## wurtzite ZnO (space group P63mc), Ag on Zn's site next to N on O's site, charge 0, C1 symmetry
PBEsol at r2SCAN's lattice results
mean N–Zn distance over 3 neighbors of the defect N atom in a 72-site cell with one k-point: 1.939 Å

## zinc blende ZnSe (space group #216), nitrogen atom occupying a selenium lattice site adjacent to the zinc vacancy, defect charge -2, point group C3v
DFT-r2SCAN results
mean N–Zn distance over 3 neighbors of the defect N atom in a 64-site cell with one k-point: 1.958 Å
total spin magnetic moment: 1 μB